{"formula": "tetragonal ordered Sn0.375Ge0.625", "sg": "I-42m", "xc": "GFN1-xTB (tight binding)", "remark": "doubtful: the cell and its end members may not have kept one structure", "mixing energy relative to Sn and Ge in the I41/amd structure [meV atom⁻¹]": -228.7}